Calculated properties

When the band of the antisymmetric C-H stretch of CH2 bonded to C and Si (mixed with the antisymmetric C-H stretch of CH2 bonded to two C; one mode per cell) at the reacting site after the step O-H* + O-Si(nPr)Cl2* → (O)2Si(nPr)Cl* + HCl (earlier: Si(nPr)Cl3 binds at O-H and loses Cl as HCl) on amorphous SiO2 surface carrying 4.1 × 10¹⁴ OH/cm² (cell area 1.5 nm²) is calculated with r2SCAN+rVV10 (remark: not checked against measurements; one small patch, and a learned potential made the glass; the product may have lower forms), the infrared band strength per cell for out-of-plane polarisation is 0.0 km/mol. We ran rev-vdW-DF2 on the band of the scissor of GeH2 bonded to two Ge (one mode per cell) at the reacting site after the step Ge2H6(g) → Ge2H5* + H* (at the two atoms of one dimer (bare Si and bare Ge)) on H/Si(001)-(2×1) (fully covered apart from the reacting sites) (cell area 2.4 nm²) (remark: not checked against measurements; the product may have lower forms) and found that its infrared band strength per cell for out-of-plane polarisation is 25 km/mol.